Computed values

Formula	Symmetry	Theory	Absorption cross section per particle volume (C<sub>abs</sub>/V) for a small sphere immersed in water, 400 to 700 nm [μm²/μm³]	Absorption cross section per particle volume (C<sub>abs</sub>/V) for a small sphere immersed in water, 700 to 1350 nm [μm²/μm³]
Ca3Cu2Ga4	C2/m	r2SCAN	26	4.9
CaCo<sub>3</sub>Ga<sub>2</sub>	P6/mmm	r2SCAN	18	5.7
BaTi<sub>8</sub>S<sub>16</sub>	P-3m1	r²SCAN+rVV10	16	3.9
BaSi<sub>3</sub>	P6<sub>3</sub>/mmc	r2SCAN	9.6	3.3
Ti<sub>4</sub>WC<sub>5</sub>	R-3m	r2SCAN	10	7.5
Sc<sub>2</sub>Mn<sub>3</sub>Ru	P6<sub>3</sub>/mmc	r2SCAN	14	4.0
BaAu<sub>6</sub>Ge<sub>3</sub>	R3	r2SCAN	17	5.3
SrIrZnGa	R3m	r2SCAN	21	6.6
HfTiNbPt	P4mm	r2SCAN	16	3.9
AgZn<sub>3</sub>	Imm2	r2SCAN	9.0	4.1
TiCo<sub>6</sub>P<sub>4</sub>	P-6m2	r2SCAN	11	3.6
Sr<sub>2</sub>IrP	Amm2	r²SCAN+rVV10	16	4.8
Ba<sub>7</sub>Pd<sub>2</sub>In<sub>2</sub>	Cmmm	r2SCAN	27	9.2
SrLaGa4	P6/mmm	r2SCAN	14	5.5
MgIn6Ga	P4/mmm	r2SCAN	3.3	0.86
Nb<sub>2</sub>V<sub>3</sub>Ru	R-3m	r2SCAN	8.9	2.9
Cu<sub>4</sub>Au<sub>5</sub>Ga<sub>2</sub>	C2/m	r2SCAN	20	2.3
Ni<sub>4</sub>AlSi<sub>3</sub>	R3	r2SCAN	14	3.9
Hf<sub>4</sub>GaP	I422	r2SCAN	14	5.5
Ca<sub>2</sub>PdZn<sub>4</sub>Si<sub>3</sub>	P-4m2	r2SCAN	11	8.8
LiPdF<sub>6</sub>	R-3	r2SCAN	5.0	5.1
MgCu	R-3m	r2SCAN	19	2.8
BaCaCu<sub>2</sub>As<sub>2</sub>	P-3m1	r2SCAN	11	1.3
VCr<sub>2</sub>Ni<sub>9</sub>	P4/mmm	r2SCAN	8.9	3.1